Calculated properties

r²SCAN+rVV10 on rescaled r²SCAN geometries run on AlTi2N [P63/mmc, No. 194], bound O–vacancy pair, with the vacancy on the N site,, nearest neighbors of O: 6 Ti (remark: not checked against measurements) finished: binding energy Eb between the vacancy and the O interstitial (zero-point vibrations omitted, positive if binding is favourable) = 2.51 eV, Eb(O–vacancy) for interstitial O (positive = bound, incl. r²SCAN ZPE) = 2.51 eV